First-principles data

When the band of the bend of SiH bonded to two Cl and Si (the lower in wavenumber of 2 such; one mode per cell) at the reacting site after the step SiHCl3(g) → SiHCl2* + Cl* (at two bonded surface atoms (bare Si and bare Si)) on (110)-oriented silicon with hydrogen surface termination outside the reaction site (supercell cross-section 1.3 nm²) is calculated with rev-vdW-DF2 (remark: not checked against measurements; the product may have lower forms), the infrared band strength per cell for out-of-plane polarisation is 52 km/mol.
We ran r2SCAN+rVV10 on the band of the bend of OH bonded to Si (3 modes per cell) at the reacting site before the step O-HfCl3* + N2H4 → O-HfCl2(NHNH2)* + HCl (earlier: HfCl4 binds at O-H and loses Cl as HCl) on alpha-cristobalite SiO$_{2}$ (101) surface carrying 4.9 × 10¹⁴ single silanols/cm² (supercell cross-section 1.6 nm²) (remark: not checked against measurements) and found that its infrared band strength per cell for out-of-plane polarisation is 120 km/mol.